According to PBEsol, orthorhombic NbVSi2 (space group Pmmm) (on the lattice of ZrNbSi2) has an electronic density of states near the Fermi level (within about 0.2 eV) of 0.769 states/eV per atom and a Fermi velocity averaged over the Fermi surface of 4.629 10⁵ m/s.
At the PBE level, Nb2FeGe4 (space group Cmcm) shows a maximum atom-resolved spin moment of 2.530 μ_B.